{"formula": "Pb2CdSnSe4", "sg": "#10", "case": "point defect Al_{Cd}, substituted fraction x = 1/4", "xc": "r2SCAN+rVV10+SOC", "remark": "doubtful: it includes the strain energy of another functional's geometry", "energy of substitution [eV]": 0.39}
{"formula": "HfZrCS", "sg": "#187", "case": "point defect F_{C}, substituted fraction x = 1/8", "xc": "SOGGA", "remark": "doubtful: it includes the strain energy of another functional's geometry", "energy of substitution [eV]": 0.24}
{"formula": "ordered Sn0.25Ge0.5625Si0.1875", "sg": "#1", "case": "point defect In_{Ge} (site 7 of 9), substituted fraction x = 1/18", "xc": "PBEsol", "remark": "doubtful", "energy of substitution [eV]": 0.55}
{"formula": "Ni2Sn2Sb", "sg": "#2", "case": "point defect As_{Sb}, substituted fraction x = 1/6", "xc": "HSE06", "energy of substitution [eV]": 0.02}
{"formula": "MgGa2SnAs4", "sg": "#121", "case": "point defect Hg_{Ga}, substituted fraction x = 1/10", "xc": "HSE06", "remark": "doubtful: it includes the strain energy of another functional's geometry", "energy of substitution [eV]": 1.83}
{"formula": "CdPtRh2O6", "sg": "#65", "case": "point defect F_{O} (2-fold site), substituted fraction x = 1/24", "xc": "HSE06", "energy of substitution [eV]": -2.01}
{"formula": "fluorite-type cobalt disilicide", "case": "point defect Mg_{Si}, substituted fraction x = 1/16", "xc": "BEEF-vdW", "energy of substitution [eV]": 1.26}
{"formula": "CdHgZnTe3", "sg": "#156", "case": "point defect Ga_{Zn} (site 2 of 2), substituted fraction x = 1/8", "xc": "r²SCAN", "energy of substitution [eV]": 0.89}
{"formula": "In4Al2P3As3", "sg": "#156", "case": "point defect Pb_{Al} (site 1 of 2), substituted fraction x = 1/8", "xc": "r²SCAN", "energy of substitution [eV]": 1.88}
{"formula": "La6SbTe3S2", "sg": "#12", "case": "point defect P_{S}, substituted fraction x = 1/6", "xc": "BEEF-vdW", "remark": "doubtful: it includes the strain energy of another functional's geometry", "energy of substitution [eV]": 0.81}
{"formula": "tantalum digermanide", "sg": "#153", "case": "point defect Li_{Ge}, substituted fraction x = 1/18", "xc": "SOGGA", "remark": "doubtful: it includes the strain energy of another functional's geometry", "energy of substitution [eV]": 0.42}
{"formula": "CdZn5S2Se4", "sg": "P3m1", "case": "Cl substituting for Se (site 1 of 4), 1 in 12", "xc": "PET-OMAD-S (machine-learned potential)", "energy of substitution [eV]": 0.42}
{"formula": "Ti3Cu4", "sg": "#139", "case": "point defect Mg_{Ti} (10-fold site), substituted fraction x = 1/15", "xc": "HSE06", "remark": "doubtful: it includes the strain energy of another functional's geometry", "energy of substitution [eV]": 0.43}
{"formula": "Hf2TiS4Se2", "sg": "P-3m1", "case": "As substituting for Se, 1 in 8", "xc": "LDA", "remark": "doubtful: it includes the strain energy of another functional's geometry", "energy of substitution [eV]": 1.93}
{"formula": "ordered In0.375Ga0.125Al0.5P", "sg": "#156", "case": "point defect Zn_{Ga}, substituted fraction x = 1/4", "xc": "r2SCAN+D3(BJ)", "energy of substitution [eV]": 0.98}
{"formula": "tetragonal magnesium orthotitanate", "case": "point defect Pt_{Mg} (6-fold site), substituted fraction x = 1/8", "xc": "r²SCAN", "energy of substitution [eV]": 7.10}
{"formula": "FeAl", "sg": "Pm-3m", "case": "Sn substituting for Fe, 1 in 16", "xc": "r²SCAN", "remark": "doubtful: the cells may be in different spin or electronic states, so their differences needn't come from the stated change", "energy of substitution [eV]": 0.40}
{"formula": "Hf8C3N4", "sg": "#12", "case": "point defect Zr_{Hf} (next to 1 C and 4 N), substituted fraction x = 1/16", "xc": "HSE06", "energy of substitution [eV]": -0.14}
{"formula": "PdAu2Sn3", "sg": "#167", "case": "point defect Ni_{Pd}, substituted fraction x = 1/4", "xc": "r²SCAN", "energy of substitution [eV]": 0.79}
{"formula": "BeHgS2", "sg": "#115", "case": "point defect Al_{Be}, substituted fraction x = 1/8", "xc": "HSE06", "remark": "doubtful: it includes the strain energy of another functional's geometry", "energy of substitution [eV]": 0.94}
{"formula": "L12 TiIr3", "case": "point defect Mn_{Ir}, substituted fraction x = 1/24", "xc": "HSE06", "energy of substitution [eV]": 0.67}
{"formula": "YAuSi", "sg": "#157", "case": "point defect Ag_{Au}, substituted fraction x = 1/9", "xc": "r²SCAN", "energy of substitution [eV]": 0.60}
{"formula": "Hf2Ni3Cu4", "sg": "C2/m", "case": "Zr substituting for Hf, 1 in 8", "xc": "LDA", "remark": "doubtful: it includes the strain energy of another functional's geometry", "energy of substitution [eV]": 0.15}
{"formula": "monoclinic gallium(III) sulfide", "case": "point defect Na_{Ga} (site 2 of 2), substituted fraction x = 1/12", "xc": "PBEsol", "energy of substitution [eV]": 0.83}
{"formula": "NbMo2Se4Te2", "case": "point defect Bi_{Mo} (next to 6 Se) in a sheet, substituted fraction x = 1/6", "xc": "r²SCAN", "energy of substitution [eV]": 3.18}
{"formula": "Sr2Pd4Sn3As", "sg": "#115", "case": "point defect Au_{Pd} (site 3 of 3), substituted fraction x = 1/16", "xc": "r²SCAN", "energy of substitution [eV]": 0.43}
{"formula": "In7AsSb6", "sg": "#8", "case": "point defect Cd_{In} (site 7 of 7), substituted fraction x = 1/21", "xc": "PBEsol", "energy of substitution [eV]": 0.52}
{"formula": "CsCl-type VRu", "case": "point defect Mg_{V}, substituted fraction x = 1/16", "xc": "PBEsol", "energy of substitution [eV]": -0.52}
{"formula": "Ga6Al2N3As5", "sg": "#1", "case": "point defect O_{N} (site 2 of 3), substituted fraction x = 1/6", "xc": "PBEsol", "remark": "doubtful", "energy of substitution [eV]": -1.98}
{"formula": "HgZn2Se3", "sg": "#156", "case": "point defect In_{Zn} (site 4 of 4), substituted fraction x = 1/12", "xc": "r²SCAN", "remark": "doubtful", "energy of substitution [eV]": 1.04}
{"formula": "WRh3", "sg": "#194", "case": "point defect Sn_{W}, substituted fraction x = 1/6", "xc": "r2SCAN+SOC", "energy of substitution [eV]": 0.00}
{"formula": "Sr2InSn", "sg": "#11", "case": "point defect Ca_{Sr} (next to 4 In and 3 Sn), substituted fraction x = 1/16", "xc": "HSE06", "energy of substitution [eV]": 0.11}